First-principles data

crystal; space group; system; method; remark; result
O-deficient orthorhombic Pca2_1 HfO2 with uncompensated vacancies on 1.56% of the O sites; -; Hf32O63 supercell of a (001) film at 0% biaxial strain, uniform switching path through the tetragonal structure; DFT (PBEsol); "the same calculation in r2SCAN+rVV10 missed its lab check; real films switch at far lower fields"; "intrinsic coercive field from the path's steepest slope (forward) 17.9 MV/cm; intrinsic coercive field from the path's steepest slope (backward) 17.9 MV/cm"
α-aluminum oxide; R-3c; Mn substitutional on Al, charge 0, spin 2, about C1 symmetry, nucleus: O with 3 Al at 1.88 to 2.01 Å and 1 Mn at 1.95 Å, 1.95 Å from the atom with the most spin; hybrid DFT (HSE06); -; "isotropic ¹⁷O hyperfine coupling a 1.45 MHz; axial ¹⁷O hyperfine coupling b (A∥ = a + 2b) 1.75 MHz; quadrupole coupling eQVzz/h of ¹⁷O 2.83 MHz; field-gradient asymmetry η 0.83; net spin on the atom (in its Voronoi cell) -0.014 electrons; net s spin on the atom (in its PAW sphere) -0.001 electrons"
TaAl3; I4/mmm; D022 structure, in shear on (110) along [1-11], other stresses relaxed; DFT (r2SCAN); -; "true shear stress (at 1.4% shear strain) 1.47 GPa; true shear stress (at 3.5% shear strain) 3.66 GPa; true shear stress (at 7% shear strain) 7.16 GPa; true shear stress (at 10.5% shear strain) 10.3 GPa; true shear stress (at 14% shear strain) 12.7 GPa; true shear stress (at 17.5% shear strain) 14.5 GPa"
the aqueous cleavage of the Si-O bond of SiF3-OSi(OH)3 (a cluster model of SiO2) by OH⁻; -; 4 further explicit waters, etchant at 1 mol/L, associative path; r2SCAN-D4/SMD//B3LYP-D4; this method missed its lab check; "Gibbs energy of the fourth transition state relative to the separated reactants (Si-O breaks and 2 H transfers, 25 °C) -30.6 kJ/mol; Gibbs energy of the product complex relative to the separated reactants (25 °C) -78.8 kJ/mol"
beta-gallium(III) oxide; -; complex formed by a Ti substitutional on Ga and a Li substitutional on Ga, lowest-energy configuration for each charge state; DD-r2SCAN; "the supercell may bias an open shell's anisotropy; not checked against measurements"; "slope of the formation energy with tensile biaxial strain in the (001) plane (charge 0) -66 meV/%; slope of the formation energy with tensile strain under uniaxial stress along [100] (charge 0) -45 meV/%"
Ga-Zn-O in the amorphous phase (Ga:Zn at. ratio 2:1); -; "Ga atom (bonded to 4 O; to 5 O without the defect; 1.96 Å from the defect) at an O vacancy (charge 0; the missing O was bonded to 3 Ga; nearest metals Ga at 1.4 Å, Ga at 1.6 Å, Ga at 2.0 Å, Zn at 3.4 Å and Ga at 3.5 Å)"; HSE06 on r2SCAN geometries; "such values missed their lab check; a learned potential made the glass"; quadrupole coupling C_Q of ⁷¹Ga 38.6 MHz
InGaZnO4 (IGZO); P2/m; complex formed by a Li substitutional on Zn and a F substitutional on O, with an ordered cation distribution, O site with local environment 3 In + 1 Zn, mean neighbour distance 2.12 Å, net spin moment 1 μB when the charge is +1 and 0 μB when it is 0, in a metastable geometry when it is +1; HISS + one-dimensional multiphonon theory with HSE06 coupling; "other routes probably dominate; such values missed their lab check badly, and real capture can be far faster"; direct multiphonon capture cross-section at 300 K (electron capture at charge +1) 3.3e-24 cm²
bare Rh(111); -; "O atom (bonded to C and Ti, and to Rh of the surface; one of 3 alike) of intact adsorbed Ti(OMe)4, coverage 1.01 per nm²"; PBEsol ΔSCF on r2SCAN+rVV10 geometries; its lab check passed, but had no case like this; core-level O 1s binding energy (from the Fermi level, calibrated to one measured line) 530.93 eV
ferroelectric orthorhombic hafnia; -; N substitutional on O, O site with Hf coordination number 4 and average bond distance 2.18 Å, supercell moment 1 μB for charge 0, 0 μB for charge -1, metastable atomic arrangement for charge 0; hybrid DFT (HSE06); such energies were too low in their lab check; "vertical emission energy if radiative (electron capture at charge 0) 3.20 eV; vertical photoionization energy (electron release from charge -1) 5.64 eV; vertical emission energy if radiative (hole capture at charge -1) 0.45 eV; vertical photoionization energy (hole release from charge 0) 2.89 eV"
rutile tin dioxide; P4_2/mnm; In substitutional on Sn, charge 0, spin 1/2, about Cs symmetry, nucleus: In with 6 O at 2.09 to 2.29 Å, part of the defect, 2.29 Å from the atom with the most spin; DD-PBE0 on HSE06 geometries; -; "quadrupole coupling eQVzz/h of ¹¹⁵In 158 MHz; net spin on the atom (in its Voronoi cell) -0.004 electrons"
monoclinic ZrO2; P21/c; Hf on Zr's site next to Si on Zr's site, charge -1, spin 1/2, about C1 symmetry, nucleus: Zr with 7 O at 2.03 to 2.31 Å, 2.93 Å from the atom with the most spin; hybrid DFT (HSE06); -; "quadrupole coupling eQVzz/h of ⁹¹Zr -24.4 MHz; field-gradient asymmetry η 0.52; net spin on the atom (in its Voronoi cell) 0.002 electrons; net s spin on the atom (in its PAW sphere) 0.001 electrons"
GaSe/GaSe bilayer at 0° twist with its top layer translated halfway from AbbA BccB to AbbA CaaC registry; -; compressive normal stress of 2 GPa across the layers, letters run bottom to top, capital letters denote anions; rev-vdW-DF2; "not checked against measurements; sensitive to the choice of valence shells"; "energy (enthalpy) relative to AbbA BccB stacking 32.29 meV per unit cell; interlayer spacing between the facing atomic planes 3.031 Å"
Ta(CH3)3Cl2* → Ta(CH3)2Cl2* + CH3* on Si-terminated TaSi2(10-12) with 3.9 N(CH3)2 nm⁻² preadsorbed; -; A = 1.53 nm²; r2SCAN+rVV10//rev-vdW-DF2; "the same calculation in rev-vdW-DF2 missed its lab check on clean surfaces' barriers; the layer rearranges into a higher form than its reference, and a lower one may exist; getting through the layer probably has a higher barrier"; "activation barrier from the adsorbed reactant 2.21 eV; energy of the transition state relative to the gas-phase reactant 1.65 eV"
clean Ge(111)-2×2 adatom surface; -; "reaction In(CH3)3(g) → In(CH3)2* + CH3* (dissociative adsorption; In(CH3)2 goes to the Ge rest atom and CH3 to the Ge adatom) at an adatom and the nearest rest atom (bare Ge and bare Ge), surface supercell of 1.66 nm²"; r2SCAN+rVV10; -; "zero-point correction to the activation barrier (from the adsorbed state) -0.01 eV; zero-point correction to the transition-state energy (relative to the separated reactants) -0.01 eV; zero-point correction to the adsorption energy before reaction 0.01 eV; zero-point correction to the reaction energy (from the separated reactants to the product) 0.05 eV"
wurtzite GaN; P63mc; Al on Ga's site next to Li on Ga's site, charge -1, spin 1/2, about C1 symmetry, nucleus: Li with 3 N at 1.96 to 1.98 Å, part of the defect, 2.45 Å from the atom with the most spin; PBEsol on HSE06 geometries; -; "isotropic ⁷Li hyperfine coupling a -0.47 MHz; axial ⁷Li hyperfine coupling b (A∥ = a + 2b) 1.49 MHz; quadrupole coupling eQVzz/h of ⁷Li -0.33 MHz; net spin on the atom (in its Voronoi cell) 0.015 electrons"
Si2Cl6 on the fluorinated (111) surface of bixbyite Y2O3 carrying 3.1 bridging F atoms per nm²; -; coverage 0.52 per nm², reacted: split into Si2Cl5 (on O and Y) and Cl (on Y), 1 Si-Cl bond opened; ωB97M-V//r2SCAN+rVV10; "not checked against measurements; other products may be lower"; reactive adsorption energy from the gas (negative if exothermic) -4.80 eV
an SnS-type monolayer of Sn2SSe (Sn and S above, Sn and Se below); -; uniform polarization reversal at fixed lattice, s is the path length over all atoms; r2SCAN+rVV10; not checked against measurements; "polar displacement of the metals along the armchair axis at s = 0.09 Å 0.38 Å; polar displacement of the metals along the armchair axis at s = 0.23 Å 0.29 Å; polar displacement of the metals along the armchair axis at s = 0.34 Å 0.20 Å; polar displacement of the metals along the armchair axis at s = 0.46 Å 0.11 Å; polar displacement of the metals along the armchair axis at s = 0.57 Å 0.00 Å"
alpha-quartz SiO2; P3221; S on O's site next to interstitial O, charge +1, spin 1/2, about C1 symmetry, nucleus: Si with 4 O at 1.58 to 1.69 Å, 2.82 Å from the atom with the most spin; hybrid DFT (HSE06); -; "net spin on the atom (in its Voronoi cell) 0.002 electrons; net p spin on the atom (in its PAW sphere) -0.001 electrons; net d spin on the atom (in its PAW sphere) 0.001 electrons"
a-GeS2; -; one H2O molecule, one amorphous cell, at the diffusion path's bottleneck, nearest atom 2.58 Å from its center in the gas-free matrix, minimum penetrant–matrix distance H–S 2.44 Å; transition-state theory on r2SCAN+rVV10; "not checked against measurements; a learned potential made the glass; what the saddle joins is unconfirmed; the barrier is only a lower bound for its path; one of the path's saddles is unconfirmed, so the barrier may be too low; a lower path may be missing; uncertain by an order of magnitude or more; a real film may be far more permeable"; "log10 of the permeability in mol/(m s Pa) (that cell's, dilute gas, 200 °C) -16.4; log10 of the permeability in mol/(m s Pa) (that cell's, dilute gas, 400 °C) -15.8"
rutile (titanium dioxide); -; Re substitutional on Ti, charge 0, spin 3/2, about D2h symmetry, nucleus: Ti with 6 O at 1.92 to 2.00 Å, 2.99 Å from the atom with the most spin, mean of 2 alike; hybrid DFT (HSE06); "hardly checked against measurements for such a metal; much of the isotropic part may be the PAW potential's error; the orbital term is left out, and may be large"; "principal ⁴⁷Ti hyperfine value (smallest in size) -2.06 MHz; principal ⁴⁷Ti hyperfine value (middle in size) -2.26 MHz; principal ⁴⁷Ti hyperfine value (largest in size) -2.40 MHz; core-polarization part of the isotropic ⁴⁷Ti hyperfine coupling 0.40 MHz"
adsorbate-free Cu(111); -; Cl atom (bonded to 3 Cu of the surface) of the adsorbed product of the step TaCl5 → TaCl4* + Cl*, adsorbate coverage of 1.14 per nm²; RPBE ΔSCF on r2SCAN+rVV10 geometries; "not checked against measurements; the product may have lower forms"; core-level Cl 2p3/2 binding-energy shift (relative to Cl bonded to Ta in gaseous TaCl5, a mean over 5 such atoms, after adding the adsorbate-free surface's work function) -2.90 eV
gas-phase dissociative electron attachment e⁻ + YH(NMe2)2 → YH(NMe2)⁻ + NMe2; -; -; ωB97M-V//ωB97X-D3(BJ); not checked against measurements; thermochemical threshold energy at 0 K 2.97 eV
Nb2N (diniobium nitride); P-31m; diffusion of interstitial Be; DFT (r2SCAN); -; "Bader charge of Be (in the lowest state) 0.41 e; magnetic moment of Be (in the lowest state) 0 μB; relaxation volume (in the lowest state) 7.8 Å³; shortest Be-Nb distance (in the lowest state) 2.25 Å; shortest Be-N distance (in the lowest state) 2.58 Å"
amorphous In-Ga-Zn oxide (In:Ga:Zn = 10:1:1); -; "In atom (bonded to 6 O; 2.37 Å from the defect) at interstitial H (charge -1; as a hydroxyl; nearest metals In at 2.4 Å, In at 2.5 Å, In at 2.7 Å, In at 2.9 Å and Ga at 3.2 Å)"; DFT (r2SCAN); "not checked against measurements; a learned potential made the glass; it may ionize in a larger cell; metals trap two of the electrons, and in HSE06 such forms are almost never as stable as charge +1; includes a lasting rearrangement of the glass; without the cell's charged background, about 0.2 eV higher per unit of positive charge; with the core hole its sign may differ"; "initial-state In 1s binding-energy shift (relative to its element's mean in the defect-free film) -0.50 eV; initial-state In 1s binding-energy shift (relative to the same atom without the defect) -0.15 eV"
charge-compensated Al-doped tetragonal ZrO2 (P42/nmc) with Al on 12.5% of cation sites and vacancies on 3.12% of O sites; -; in-plane lattice fixed to the polar phase's (111) plane at -2% biaxial strain, most stable orientation of this phase, one Zr28Al4O62 special quasirandom structure; r2SCAN+rVV10; "not checked against measurements; the tetragonal cell is distorted, and is tetragonal only on average"; "shortest edge of the pseudocubic cell 5.037 Å; middle edge of the pseudocubic cell 5.074 Å; longest edge of the pseudocubic cell 5.147 Å"
F absorbed interstitially just beneath the Ti5Si3(0001) surface with Si/Ti termination; -; 2.1 F atoms/nm², lowest-energy site 2.15–4.3 Å below the surface; BEEF-vdW on rescaled rev-vdW-DF2 geometries; "the same calculation in rev-vdW-DF2 missed its lab check on pure metals; reference state: not fully relaxed"; energy relative to F on the surface 1.28 eV
H_i in a-In-Ge-O (In:Ge = 5:1); -; mean value over the sites; HISS + transition-state theory with r2SCAN prefactors; "a learned potential made the glass; not checked against measurements; leaves out hops that are too fast for the theory, which lowers the mean"; log10 of the lowest-barrier hop's rate per second (charge +1, the proton moves to another O, at 400 °C) 7.9
amorphous mixed oxide of indium, gallium and zinc in the atomic proportions 2:1:3; -; "In atom (bonded to 5 O; 2.81 Å from the defect) at interstitial H (charge +1; as a hydroxyl; nearest metals Zn at 2.6 Å, Ga at 2.8 Å, In at 2.8 Å, In at 2.8 Å and Ga at 2.9 Å)"; HSE06 on r2SCAN geometries; "such values missed their lab check, which had only other elements; a learned potential made the glass; includes a lasting rearrangement of the glass"; quadrupole coupling C_Q of ¹¹⁵In 214 MHz
beta-silicon nitride; -; Os substitutional on Si, charge -1, spin 1/2, about Cs symmetry, nucleus: Os with 5 N at 1.89 to 2.46 Å, part of the defect and with the most spin; PBEsol on HSE06 geometries; -; net spin on the atom (in its Voronoi cell) 0.586 electrons
amorphous Si2N2O with surface concentrations [NH2] = 1.7 nm⁻², [OH] = 3.4 nm⁻² and [NH] = 3.4 nm⁻²; -; "etch step (*O)SiF3 + HF(g) + HF(g) → *OH + HF(g) + SiF4(g) (HF breaking the last Si-O back bond, with a second HF as the proton's relay; once the site has reacted with 2 HF; the site also has a dative bond to *NH2), reacting Si with initial Si–F 1.64, 1.64, 1.67 Å, Si–N 1.75 Å and Si–O 1.77 Å, 1.77 Å bond cleaved, 1.18 nm² supercell"; r2SCAN+rVV10; "its edge-sharing tetrahedra may be unusually reactive; one patch of a glass that a learned potential made; one site of one small amorphous model; the reference surface relaxed to a lower form; the surface is metastable, as it has a lower form"; length of the new O-H bond in the product 0.99 Å
COOH on CH3-precovered Ru(0001) (5.9 CH3/nm²); -; A = 1.02 nm²; rev-vdW-DF2; -; "net Bader charge on the adsorbate -0.47 e; work function change on adsorption 0.57 eV; highest harmonic wavenumber of the adsorbate 3540 cm-1"
an extra Ir atom in amorphous GeSe; -; charge 0, mean over cells; HSE06 on r2SCAN geometries; "not checked against measurements; a learned potential made the glass; charge or spin leaves the guest in some cells; an electronic state is unsure; a saddle is unconfirmed; a lower path may be missing"; barrier to migrate 10 Å from its lowest site 2.73 eV